In on Si's site with added H near the interface of pseudomorphic Si0.75Ge0.25 on Si(001) (3.4 Å into the Si from interface 1) was studied in TASK (remark: one site in one model; shallow levels aren't counted), where its stable charge state across the Si0.75Ge0.25 band gap equals 0.00 e. Within TASK, a normal Si-Si bond near the interface between SiO2 and Si0.75Ge0.25(001) strained to the Si lattice constant (1.6 Å into the Si0.75Ge0.25 from interface 1) (remark: one site in one model; shallow levels aren't counted) is found to have a stable charge state across the Si0.75Ge0.25 band gap of 0.00 e.